Task: estimate the DFT-PBE result for the (100) LiFeAs surface [P4/nmm] (3.8-Å-thick slab).
Answer: surface energy per unit area 1.0 J/m2

Q: What does DFT-PBE give for the (11-20) surface of CaCuAlSb2 [P3m1] (4.4 Å film) (remark: doubtful: it includes the strain energy of another functional's geometry)?
A: The surface energy per unit area is 0.4 J/m2.